r²SCAN ΔSCF on r²SCAN+rVV10 geometries run on NH2-terminated α-cristobalite SiO2(101) (4.9 NH2/nm²), O atom (in CHO; bonded to C, and to Si of the surface) of reacted CO (turned into CH2NO (with NH2 from the slab, on Si)), surface coverage 0.61 nm⁻² (remark: not checked against measurements; one of several forms of this termination; the surface is metastable, as it has a lower form; other products may be lower) finished: chemical shift ΔE_b of the oxygen 1s binding energy relative to oxygen bonded to carbon in CO vapour = -5.23 eV, initial-state contribution to the oxygen 1s chemical shift from oxygen bonded to carbon in CO vapour = -2.77 eV, final-state relaxation contribution to the O 1s chemical shift from oxygen bonded to carbon in the free CO molecule = -2.46 eV
LAK ΔSCF on r²SCAN geometries run on amorphous indium zinc oxide with an atomic In:Zn ratio of 1:3, O atom (neighbours Zn at 1.87 Å (which has 4 O), Zn at 1.88 Å (4 O), Zn at 1.93 Å (4 O); 2.94 Å from the defect) at an O vacancy (charge 0; the missing O was bonded to 2 In and 1 Zn; nearest metals In at 2.0 Å, In at 2.1 Å, Zn at 2.6 Å, Zn at 2.8 Å and Zn at 3.4 Å) (remark: not checked against measurements; a learned potential made the glass; it may ionize in a larger cell) finished: O 1s XPS binding energy shift vs. the mean over O atoms in the defect-free film = -0.46 eV
r²SCAN ΔSCF run on amorphous In-Ga oxide (In:Ga = 1:1), O atom (neighbours Ga at 1.86 Å (which has 4 O), Ga at 1.90 Å (5 O), In at 2.10 Å (6 O)), defect-free, quenched sample 7 (remark: not checked against measurements; a learned potential made the glass) finished: O 1s XPS binding energy shift vs. the mean over O atoms in the defect-free film = -0.20 eV
HSE06 ΔSCF run on monoclinic HfO2(001) on amorphous SiO2, O atom (bonded to 4 Hf at 2.11 to 2.19 Å; 3.1 Å from the defect's centre; 2.7 Å into the monoclinic HfO2 from the interface) at an O vacancy (charge -2; 3.5 Å into the monoclinic HfO2 from the interface) in a stack (remark: atoms' shifts narrowly missed their lab check; one small model of the interface) finished: O 1s core-level shift relative to the same atom in the defect-free structure = -0.70 eV
HSE06 ΔSCF on r²SCAN+rVV10 geometries run on H/Si(110) (1 ML, one H on each top Si), O atom (in HO4Ru; bonded to Ru, and to Si of the surface; O-Ru 1.99 Å, O-surface Si 1.63 Å) of reacted RuO4 (split into HO3Ru (with H from the slab, on Si) and O (on Si)), surface coverage 0.80 nm⁻² (remark: not checked against measurements; other products may be lower) finished: chemical shift ΔE_b of the oxygen 1s binding energy relative to oxygen bonded to ruthenium in RuO4 vapour = -5.88 eV
r²SCAN ΔSCF run on amorphous Ta2O5 sandwiched between TiN(001) electrodes with 5.2 additional O atoms/nm², O atom (bonded to 2 Ta at 1.87 to 1.92 Å with an angle of 157°; 3.4 Å from the defect's centre; 5.2 Å into the amorphous Ta2O5 from the electrode's outer plane) at N on O's site (2.0 Å into the amorphous Ta2O5 from the electrode's outer plane) in a stack (remark: atoms' shifts narrowly missed their lab check; one small model of the interface; the shift's zero is unsure by a few tenths of an eV) finished: O 1s CLS vs. the mean BE 3–5.5 Å from the metal in defect-free a-Ta2O5 = -0.16 eV
HSE06 ΔSCF on r²SCAN+rVV10 geometries run on fluorine-terminated m-HfO2(001) with a bridging F density of 7.6 nm⁻², O atom (bonded to C, and to Hf of the surface) of intact adsorbed HCOOH, surface coverage 0.95 nm⁻² (remark: not checked against measurements; one of several forms of this termination; the surface is metastable, as it has a lower form) finished: chemical shift ΔE_b of the oxygen 1s binding energy relative to oxygen bonded to carbon in HCOOH vapour = -0.18 eV
HSE06 ΔSCF on r²SCAN geometries run on In-Ga-Zn oxide (amorphous, 4:2:3 metal atomic ratio), O atom (neighbours Zn at 1.96 Å (which has 3 O), Zn at 2.00 Å (4 O), In at 2.16 Å (5 O), In at 2.20 Å (4 O); 2.58 Å from the defect) at an O vacancy (charge 0; the missing O was bonded to 2 In and 1 Zn; nearest metals In at 1.8 Å, Zn at 2.0 Å, In at 2.1 Å, In at 3.5 Å and Ga at 3.5 Å) (remark: not checked against measurements; a learned potential made the glass) finished: O 1s XPS binding energy shift vs. the mean over O atoms in the defect-free film = 0.24 eV
PBEsol ΔSCF on HSE06 geometries run on Al2O3 on Si(001), O atom (bonded to 3 Al at 1.79 to 1.94 Å; 6.4 Å from the defect's centre; 2.8 Å into the amorphous Al2O3 from the interface) at an O vacancy with added 2 H (charge 0; 0.2 Å into the Si from the interface) in a stack (remark: atoms' shifts narrowly missed their lab check; one small model of the interface; includes a wider rearrangement of the stack) finished: ΔE_B(O 1s) referenced to the average line position inside the a-Al2O3 layer without the defect = -0.41 eV, initial-state part of ΔE_B(O 1s) w.r.t. the mean E_B of interior sites in amorphous Al2O3 with the defect absent = -0.20 eV, screening contribution to the O 1s binding-energy shift with respect to the average inside the a-Al2O3 without the defect = -0.21 eV
LAK ΔSCF on r²SCAN geometries run on amorphous In-Ga oxide (In:Ga = 2:1), O atom (neighbours Ga at 1.81 Å (which has 4 O), In at 2.05 Å (6 O), In at 2.08 Å (6 O); 3.52 Å from the defect) at an O vacancy (charge +2; the missing O was bonded to 2 In and 1 Ga; nearest metals Ga at 1.9 Å, In at 2.5 Å, In at 2.8 Å, In at 3.2 Å and In at 3.6 Å) (remark: not checked against measurements; a learned potential made the glass; includes a lasting rearrangement of the glass; without the cell's charged background, about 0.2 eV higher per unit of positive charge) finished: O 1s XPS binding energy shift vs. the mean over O atoms in the defect-free film = -0.32 eV
HSE06 ΔSCF run on SiO2/4H-SiC (polar faces), O atom (bonded to 3 Si at 1.82 to 1.90 Å; 2.6 Å from the defect's centre; 0.4 Å into the 4H-SiC from the interface at the C face (000-1) of 4H-SiC) at a Si vacancy (charge +2; 1.4 Å into the 4H-SiC from the interface at the C face (000-1) of 4H-SiC) in a stack (remark: atoms' shifts narrowly missed their lab check; one small model of the interface; atoms move off their sites; includes this model's interface dipole) finished: ΔE_B(O 1s) referenced to the average line position inside the a-SiO2 layer without the defect = 2.07 eV
r²SCAN ΔSCF run on In-Ga-Zn oxide (amorphous, 2:3:1 metal atomic ratio), O atom (of a hydroxyl; neighbours Ga at 1.90 Å (which has 5 O), In at 2.09 Å (6 O); H at 0.983 Å; 0.98 Å from the defect) at interstitial H (charge +1; as a hydroxyl; nearest metals Ga at 2.5 Å, Ga at 2.6 Å, Ga at 2.6 Å, Zn at 2.7 Å and In at 2.8 Å) (remark: a learned potential made the glass; without the cell's charged background, about 0.2 eV higher per unit of positive charge) finished: O 1s XPS binding energy shift vs. the mean over O atoms in the defect-free film = 0.88 eV
PBEsol ΔSCF on HSE06 geometries run on amorphous SiO2 on amorphous InGaZnO4 (model 2), O atom (bonded to 2 Si at 1.72 to 1.73 Å and 1 In at 2.19 Å; 4.6 Å from the defect's centre; 0.3 Å into the amorphous SiO2 from the interface) at an O vacancy (charge +2; 2.9 Å into the amorphous SiO2 from the interface) in a stack (remark: atoms' shifts narrowly missed their lab check; one small model of the interface; includes a wider rearrangement of the stack; atoms move off their sites; not converged with the cell's size) finished: O 1s core-level shift relative to the same atom in the defect-free structure = 2.95 eV, O 1s binding-energy shift excluding final-state screening, vs. the same atom with no defect = 2.73 eV
HSE06 ΔSCF on r²SCAN geometries run on hexagonal La2O3, defect pair of an Al dopant on a La site and a Ge dopant on a La site, charge -3, atom: O with 1 Al at 1.80 Å and 3 La at 2.51 to 2.62 Å, 1.8 Å from the defect (remark: such values missed their lab check) finished: oxygen 1s core-electron binding energy minus its value at the same site in the defect-free lattice = 0.18 eV, ΔE_B(O 1s) relative to the perfect-crystal O site average = 0.31 eV
PBEsol ΔSCF on HSE06 geometries run on HfO2/SiO2/Si(001), O atom (bonded to 2 Si at 1.60 to 1.61 Å with an angle of 135°; 4.0 Å from the defect's centre; 2.3 Å into the amorphous SiO2 from the SiO2/HfO2 interface nearest the channel's lower face) at an O vacancy (charge 0; 2.5 Å into the amorphous SiO2 from the Si/SiO2 interface at the channel's lower face) in a stack (remark: atoms' shifts narrowly missed their lab check; one small model of the interface; atoms move off their sites) finished: O 1s core-level shift relative to the same atom in the defect-free structure = 0.03 eV, O 1s binding-energy shift excluding final-state screening, vs. the same atom with no defect = -0.04 eV, final-state (screening) contribution to the O 1s binding energy shift relative to the same atom in the defect-free structure = 0.07 eV
LAK ΔSCF on r²SCAN geometries run on a-InGaZnO4 at a low density of 5.53 g/cm³, O atom (neighbours Ga at 1.93 Å (which has 4 O), Zn at 2.01 Å (4 O), Zn at 2.08 Å (4 O), In at 2.18 Å (5 O); 2.56 Å from the defect) at an O vacancy holding two H (charge 0; as two H on metals; the missing O was bonded to 3 In and 1 Ga; nearest metals Ga at 1.9 Å, In at 2.3 Å, In at 2.4 Å, In at 2.8 Å and Zn at 3.3 Å) (remark: not checked against measurements; a learned potential made the glass; includes a lasting rearrangement of the glass) finished: O 1s XPS binding energy shift vs. the mean over O atoms in the defect-free film = -0.37 eV
HSE06 ΔSCF on r²SCAN geometries run on amorphous indium gallium oxide with an atomic In:Ga ratio of 1:5, O atom (neighbours Ga at 1.86 Å (which has 4 O), Ga at 1.87 Å (4 O), Ga at 1.89 Å (4 O)), non-defective cell, melt-quench realization 5 (remark: not checked against measurements; a learned potential made the glass) finished: O 1s XPS binding energy shift vs. the mean over O atoms in the defect-free film = 0.61 eV
PBEsol ΔSCF on r²SCAN geometries run on ZrHfO4 in Pc, defect pair of a N dopant on an O site and a Si dopant on a Hf site, polar orthorhombic phase, Hf and Zr in alternate (001) planes, charge +3, on the O site with 2 Hf at 2.04 to 2.13 Å and 1 Zr at 2.17 Å, atom: O with 1 N at 1.47 Å, 1 Hf at 2.12 Å and 1 Zr at 2.35 Å, 1.5 Å from the defect (remark: such values missed their lab check) finished: oxygen 1s core-electron binding energy minus its value at the same site in the defect-free lattice = 2.15 eV, ΔE_B(O 1s) relative to the perfect-crystal O site average = 1.93 eV
HSE06 ΔSCF on r²SCAN geometries run on amorphous gallium zinc oxide with an atomic Ga:Zn ratio of 1:2, O atom (neighbours Ga at 1.80 Å (which has 4 O), Zn at 1.88 Å (4 O), Zn at 2.03 Å (5 O); 2.35 Å from the defect) at interstitial H (charge -1; as H on metal; nearest metals Ga at 1.6 Å, Zn at 1.7 Å, Zn at 2.8 Å, Ga at 3.1 Å and Zn at 3.4 Å) (remark: not checked against measurements; a learned potential made the glass; usually not the lowest form at this charge; includes a lasting rearrangement of the glass; without the cell's charged background, about 0.2 eV higher per unit of positive charge) finished: O 1s XPS binding energy shift vs. the mean over O atoms in the defect-free film = -0.59 eV
PBEsol ΔSCF on r²SCAN geometries run on monoclinic Ga2O3, defect pair of a Mg dopant on a Ga site and a Si dopant on a Ga site, charge 0, on the Ga site with 6 O at 1.94 to 2.07 Å and the Ga site with 4 O at 1.84 to 1.87 Å, atom: O with 1 Si at 1.63 Å, 1 Ga at 1.87 Å and 1 Mg at 2.09 Å, 1.6 Å from the defect (remark: such values missed their lab check) finished: oxygen 1s core-electron binding energy minus its value at the same site in the defect-free lattice = 0.50 eV, ΔE_B(O 1s) relative to the perfect-crystal O site average = 0.61 eV
HSE06 ΔSCF on r²SCAN+rVV10 geometries run on clean monoclinic ZrO2(001) surface, O atom (in CH3O; bonded to C, and to 2 Zr of the surface) of reacted MeOH (split into CH3O (on Zr) and H (on O)), surface coverage 0.93 nm⁻² (remark: not checked against measurements; the surface is metastable, as it has a lower form; other products may be lower) finished: O 1s XPS chemical shift referenced to gaseous methanol (O bonded to H and C) = -2.15 eV
r²SCAN ΔSCF on HSE06+D3(BJ) geometries run on amorphous HfO2 film on a monolayer of WS2, O atom (bonded to 3 Hf at 1.99 to 2.08 Å; 4.4 Å from the defect's centre; 4.1 Å into the amorphous HfO2 from the other interface) at an O vacancy (charge 0; 6.2 Å into the amorphous HfO2 from the interface) in a stack (remark: atoms' shifts narrowly missed their lab check; one small model of the interface) finished: O 1s core-level shift relative to the same atom in the defect-free structure = -0.04 eV
r²SCAN ΔSCF run on amorphous indium zinc oxide with an atomic In:Zn ratio of 1:1, O atom (of a hydroxyl; neighbours Zn at 2.06 Å (which has 5 O), Zn at 2.14 Å (6 O), In at 2.18 Å (6 O); H at 0.972 Å; 0.97 Å from the defect) at interstitial H (charge +1; as a hydroxyl; nearest metals Zn at 2.5 Å, Zn at 2.5 Å, Zn at 2.5 Å, In at 2.7 Å and In at 2.8 Å) (remark: a learned potential made the glass; includes a lasting rearrangement of the glass; without the cell's charged background, about 0.2 eV higher per unit of positive charge) finished: O 1s XPS binding energy shift vs. the mean over O atoms in the defect-free film = 1.67 eV
HSE06 ΔSCF on r²SCAN geometries run on In-Ga-Zn oxide (amorphous, 5:1:3 metal atomic ratio), O atom (neighbours Ga at 1.89 Å (which has 4 O), Zn at 2.02 Å (4 O), In at 2.24 Å (6 O), In at 2.35 Å (5 O); 3.54 Å from the defect) at an O vacancy with one H 3.7 Å away (charge +1; as H on metal; the missing O was bonded to 3 In and 1 Zn; the metals nearest to the vacant site are Zn at 1.6 Å, In at 2.1 Å, In at 2.6 Å, Zn at 3.0 Å and In at 3.0 Å) (remark: not checked against measurements; a learned potential made the glass; without the cell's charged background, about 0.2 eV higher per unit of positive charge) finished: O 1s XPS binding energy shift vs. the mean over O atoms in the defect-free film = 0.08 eV
r²SCAN ΔSCF on HSE06 geometries run on amorphous In3GaZn2O8 capped with amorphous HfO2, O atom (bonded to 1 H at 0.97 Å, 2 Hf at 2.16 to 2.27 Å and 1 Zn at 2.19 Å; bonded to the added H; 1.0 Å into the amorphous HfO2 from the interface) at an O vacancy with added 2 H (charge +4; 0.7 Å into the amorphous HfO2 from the interface) in a stack (remark: atoms' shifts narrowly missed their lab check; one small model of the interface; includes a wider rearrangement of the stack; the passivant doesn't stay bonded at the defect) finished: O 1s core-level shift relative to the same atom in the defect-free structure = 2.90 eV
HSE06 ΔSCF run on amorphous In3GaZn2O8 capped with amorphous Al2O3, O atom (bonded to 1 N at 1.54 Å and 2 Al at 1.79 to 1.80 Å; bonded to the added N; 4.3 Å into the amorphous Al2O3 from the interface) at an O vacancy with added N (charge +1; 5.2 Å into the amorphous Al2O3 from the interface) in a stack (remark: atoms' shifts narrowly missed their lab check; one small model of the interface; includes a wider rearrangement of the stack) finished: ΔE_B(O 1s) referenced to the average line position inside the a-Al2O3 layer without the defect = 1.35 eV
HSE06 ΔSCF on r²SCAN geometries run on MgO, Pb dopant on a Mg site, charge 0, atom: O with 5 Mg at 1.95 to 2.16 Å and 1 Pb at 2.34 Å, 2.3 Å from the defect (remark: such values missed their lab check) finished: ΔE_B(O 1s) relative to the perfect crystal = -0.54 eV
r²SCAN ΔSCF run on amorphous In-Ga-Zn oxide (In:Ga:Zn = 1:2:1), O atom (of a hydroxyl; neighbours Zn at 2.02 Å (which has 4 O), In at 2.22 Å (6 O), In at 2.28 Å (6 O); H at 0.989 Å; 0.99 Å from the defect) at interstitial H (charge -1; as a hydroxyl; nearest metals Zn at 2.3 Å, Ga at 2.6 Å, In at 2.7 Å, In at 2.7 Å and In at 2.8 Å) (remark: a learned potential made the glass; metals trap two of the electrons, and in HSE06 such forms are almost never as stable as charge +1; includes a lasting rearrangement of the glass; without the cell's charged background, about 0.2 eV higher per unit of positive charge) finished: O 1s XPS binding energy shift vs. the mean over O atoms in the defect-free film = 1.21 eV
r²SCAN ΔSCF on HSE06 geometries run on As-terminated In0.5Ga0.5As(001) capped with Al2O3, added O atom (bonded to 1 Al at 1.72 Å and 1 Ga at 1.81 Å with an angle of 137°; 0.7 Å into the In0.5Ga0.5As from the interface) at an As dangling bond (backed by one Al, one Ga and one In) with O in place of the As (charge 0; 0.7 Å into the In0.5Ga0.5As from the interface) in a stack (remark: atoms' shifts narrowly missed their lab check; one small model of the interface; the alloy is an ordered stand-in; includes this model's interface dipole) finished: ΔE_B(O 1s) referenced to the average line position inside the a-Al2O3 layer without the defect = -2.65 eV
r²SCAN ΔSCF run on alpha-Al2O3 in R-3c, defect pair of a Ca dopant on an Al site and a La dopant on an Al site, charge -1, atom: O with 2 Al at 1.78 to 1.89 Å, 1 La at 2.12 Å and 1 Ca at 2.24 Å, 2.1 Å from the defect (remark: such values missed their lab check) finished: ΔE_B(O 1s) relative to the perfect crystal = -1.63 eV, initial-state component of the oxygen 1s XPS chemical shift, referenced to the defect-free host = -1.36 eV, final-state relaxation contribution to the O 1s BE shift from the perfect-lattice value = -0.27 eV
LAK ΔSCF on r²SCAN geometries run on amorphous indium zinc oxide with an atomic In:Zn ratio of 1:2, O atom (neighbours Zn at 1.90 Å (which has 4 O), Zn at 1.98 Å (4 O), Zn at 2.22 Å (4 O), In at 2.32 Å (6 O)), non-defective cell, melt-quench realization 7 (remark: not checked against measurements; a learned potential made the glass) finished: O 1s XPS binding energy shift vs. the mean over O atoms in the defect-free film = 0.33 eV
HSE06 ΔSCF on r²SCAN geometries run on amorphous gallium zinc oxide with an atomic Ga:Zn ratio of 1:5, O atom (neighbours Zn at 1.88 Å (which has 4 O), Zn at 1.89 Å (3 O), Zn at 1.95 Å (4 O), Zn at 2.09 Å (5 O); 2.82 Å from the defect) at interstitial H (charge -1; as H on metal; nearest metals Zn at 1.6 Å, Zn at 1.8 Å, Zn at 3.0 Å, Zn at 3.0 Å and Zn at 3.2 Å) (remark: not checked against measurements; a learned potential made the glass; usually not the lowest form at this charge; without the cell's charged background, about 0.2 eV higher per unit of positive charge) finished: O 1s XPS binding energy shift vs. the mean over O atoms in the defect-free film = -0.44 eV